{"compound": "hydroxylated (101) face of α-cristobalite SiO₂ with 4.9 OH nm⁻² present as single silanols", "system": "gain peak (mostly the antisymmetric C-H stretch of CH3 bonded to N; the lower in wavenumber of 2 such) in the infrared difference spectrum (after less before, reacting groups only, field normal to the surface, 20 cm-1 line width) of the step O-H* + HfCp(NMe2)3 → O-Hf(C5H5)(NMe2)2* + HNMe2, 1.6 nm² supercell", "method": "r2SCAN+rVV10", "remark": "such values missed their lab check in r2SCAN+rVV10; the product may have lower forms", "harmonic frequency [cm-1]": 2992}